Computed values

[MACE-MPA-0 (machine-learned potential)] BaCd2CuO4 [#38]: volume = 18.3 Å³/atom
[DFT (PBEsol)] Pb5SnS5Se [#156]: volume = 25.8 Å³/atom
[DFT (PBEsol)] CdZn7Se2Te6 [#25], (010) biaxial strain, ε = +0.8%: volume = 27.4 Å³/atom
[DFT (PBEsol)] LaAu [#63]: volume = 26.6 Å³/atom
[r2SCAN+D3(BJ)] ZrSnSe2Te2 [#6]: volume = 29.6 Å³/atom
[DFT (PBEsol)] In2Al2P3Sb [#160], (11-20) biaxial strain, ε = -1%: volume = 24.6 Å³/atom
[r2SCAN meta-GGA] Y2LuGaN [P4/mmm]: volume = 20.6 Å³/atom
[r2SCAN meta-GGA] CaLiYIn [#216]: volume = 27.1 Å³/atom